First-principles data

Calculations on the band of the bend of OH bonded to Si (mixed with the Si-O stretch of OH bonded to Si; bend of OH bonded to Hf and Si; the higher in wavenumber of 2 such; one mode per cell) at the reacting site after the step Hf-O-H* + AlMe3 → Hf-O-AlMe2* + CH4 (earlier: HfCl4 binds at O-H and loses Cl as HCl, then H2O replaces the grafted group's Cl with OH, releasing HCl (three times)) on α-cristobalite SiO2(101) with 4.9 single silanols per nm² (1.6 nm² cell) with PBEsol (remark: not checked against measurements; the product may have lower forms) yield an IR intensity per cell with the field normal to the surface of 44 km/mol.